Calculations on a Ru atom (in H2O4Ru; bonded to 4 O, and to 3 Si of the surface) of reacted RuO4 (split into Ru (on Si), 2 × OH (with H from the slab, on Si) and 2 × O (on Si)) on H–Si(111) (one Si–H bond per top-layer atom) (surface concentration Γ = 0.87 nm⁻²) with r2SCAN ΔSCF on r2SCAN+rVV10 geometries (remark: not checked against measurements; other products may be lower; less sure for a transition metal in a compound) yield an initial-state Ru 3d5/2 chemical shift referenced to Ru bonded to 4 O atoms in the free RuO₄ molecule of -8.99 eV.